| crystal | system | functional | remark | result |
|---|---|---|---|---|
| Al on Ga's site near the interface of amorphous Al2O3 on amorphous InGaZnO4 | 0.3 Å into the amorphous InGaZnO4 from interface 2, at a site bonded to 5 O | HISS | one site in one model; a metastable level in HSE06; the same calculation in HSE06 missed its lab check | (+1/0) charge transition level above the VBM of amorphous InGaZnO4 1.81 eV |
| N substituting for O, with F added, near the a-SiO2/a-InGaZnO4 interface | 1.3 Å into the a-InGaZnO4 from interface 1 | HISS | one site in one model; the glass itself may hold the carrier; includes a wider rearrangement of the stack; an unsure charge correction; its depth differs with its charge; the same calculation in HSE06 missed its lab check | (+2/-1) charge transition level above the VBM of amorphous InGaZnO4 3.19 eV; (+2/-2) charge transition level above the VBM of amorphous InGaZnO4 3.16 eV |